DFT results

According to MACE-MPA-0+D3(BJ) (machine-learned potential), CuAgO3 in P2 (2 + 2 superlattice) has a bulk modulus K of 84 GPa.
At the DFT-HSE06 level, Ni2GaSiGe2 in P1, #1 shows a N(E) within ~0.4 eV of E_F of 0.196 states/eV per atom.
According to DFT-r2SCAN, Cu2Ni2InSb in Imm2 (1 + 1 superlattice) has a ρ_calc of 9.207 g cm⁻³, an avg. NN distance r_NN of 2.584 angstrom, a lattice parameter a of 4.825 angstrom, a b-axis length of 5.061 angstrom, a c-axis lattice parameter of 7.107 angstrom and a Cu–neighbour distance averaged over the 6 closest atoms of 2.466 angstrom.
At the DFT-r2SCAN level, In2Ga2AsPSb2 in P2 (1 + 1 superlattice) shows a ρ_calc of 5.343 g cm⁻³, an avg. NN distance r_NN of 2.543 angstrom, a lattice parameter a of 6.040 angstrom, a b-axis length of 6.099 angstrom, a c-axis lattice parameter of 6.062 angstrom and a conventional unit cell angle β of 90.21 deg.
At the DFT-HSE06 level, SnSiO4 in Cmmm, #65 shows a computed band gap of 4.1 eV.
At the DFT-HSE06 level, Fe2Pt3Co in P4/mmm (remark: doubtful: it includes the strain energy of another functional's geometry) shows a formation energy per atom of -0.5 eV/atom.
According to DFT-r2SCAN, Zn2VSe2S2 in C2, #5 (superlattice, 1/1 stacking) has a reflectance at 589 nm of 22.64 %, a 589 nm refractive index of 2.770, an extinction coefficient at 589 nm of 0.331, a 193 nm refractive index of 2.094 and an extinction coefficient at 193 nm of 1.075.
According to DFT (LDA), hcp Au in P63/mmc has a bulk modulus K of 174 GPa. In experiments on Au (Fm-3m), the bulk modulus is 165 GPa.
According to optPBE-vdW, L12 Pt3Al has a N(E) within ~0.4 eV of E_F of 0.597 states/eV per atom.
At the DFT-r2SCAN level, Al2AsP in P-6m2 (1 + 1 superlattice) shows a Debye temperature from elastic wave velocities of 415.1 K.
According to DFT-r2SCAN, ZrTiAl6 in P4/nmm, #129 (superlattice, 2/2 stacking) has a ρ_calc of 3.815 g cm⁻³, an avg. NN distance r_NN of 2.777 angstrom, a lattice parameter a of 3.937 angstrom, a c-axis lattice parameter of 16.91 angstrom, a Zr–neighbour distance averaged over the 12 closest atoms of 2.885 angstrom and a Ti–neighbour distance averaged over the 12 closest atoms of 2.824 angstrom.
According to MS-B86bl, LiNbO3-type ZnSnO3 in R3c (remark: doubtful: it includes the strain energy of another functional's geometry) has a formation energy per atom of -1.4 eV/atom.
At the DFT-HSE06 level, a sheet of Mn2Ga2Se5 (two layers, parallel, Se over Ga) (remark: doubtful) shows a conduction band minimum below the vacuum level of 4.0 eV.
According to DFT-PBEsol, Cs2AuCuSe2 in C2/m (remark: doubtful) has a hole effective mass m_h* harmonically averaged over directions of 0.379 m_e.
According to DFT-r2SCAN, CrW3 in Immm, #71 has a ρ_calc of 16.80 g cm⁻³, an avg. NN distance r_NN of 2.664 angstrom, a lattice parameter a of 3.108 angstrom, a b-axis length of 4.400 angstrom, a c-axis lattice parameter of 8.725 angstrom and a Cr–neighbour distance averaged over the 8 closest atoms of 2.674 angstrom.
At the DFT-r2SCAN level, Y3PtZn2 in P4/mmm, #123 shows a N(E) within ~0.4 eV of E_F of 0.584 states/eV per atom.
According to PET-OMat-S (machine-learned potential), Co4Si in I4/m has a formation energy per atom of -0.2 eV/atom.
According to DFT-r2SCAN, FeRuN4 in P21212, #18 (superlattice, 2/2 stacking) has a ρ_calc of 7.107 g cm⁻³, an avg. NN distance r_NN of 1.550 angstrom, a lattice parameter a of 3.936 angstrom, a b-axis length of 4.758 angstrom, a c-axis lattice parameter of 5.314 angstrom and a Ru–neighbour distance averaged over the 6 closest atoms of 2.053 angstrom.
At the DFT-PBEsol level, Zn2C in Fm-3m, #225 shows a reflectance at 589 nm of 41.84 %, an extinction coefficient at 589 nm of 1.624, a 193 nm refractive index of 1.884 and an extinction coefficient at 193 nm of 3.042.
At the SevenNet-l3i5 (machine-learned potential) level, Mg4La6GaSn in Cmmm, #65 (superlattice, 2/2 stacking) shows a volume per atom of 31 Å³ per atom.
According to DFT-r2SCAN, BaSrCaIn2Sb4 in Cm, #8 (superlattice, 1/1 stacking) has a ρ_calc of 5.399 g cm⁻³, an avg. NN distance r_NN of 3.042 angstrom, a lattice parameter a of 16.97 angstrom, a b-axis length of 4.719 angstrom, a c-axis lattice parameter of 7.969 angstrom and a conventional unit cell angle β of 108.8 deg.
According to DFT-r2SCAN, rock-salt CaO in Fm-3m has a formation energy per atom of -3.2 eV/atom. In experiments on it, the formation enthalpy is -634.9 kJ/mol, or -3.29 eV/atom (cubic, 298 K).
According to DFT-r2SCAN, K2Au4AsP in I-4, #82 (superlattice, 1/1 stacking) has a CBM effective mass of 0.32 m_e.
According to OFR2, Mo3Cd in Pm-3n, #223 has a computed band gap of 0.0 eV.